Calculated properties

| Compound | Symmetry | Theory | Result |
|---|---|---|---|
| Ba$_5$PbS$_6$ | #12 | r2SCAN+rVV10 | average QTAIM charge of Ba 1.46 e; average QTAIM charge of Pb 1.04 e; average QTAIM charge of S -1.39 e |
| YSnF$_7$ | #4 | r²SCAN | electron effective mass m$_n$* (density of states) 0.82 m_0; electron effective density of states (Nc) at 300 K 1.9e+19 cm⁻³; energy distance from the lowest conduction band to the next 0.82 eV; effective mass of a hole (m*$_h$) 19 m_0; m$_{dh}$* 17 m_0; effective DOS N$_v$ (T = 300 K) 1.8e+21 cm⁻³ |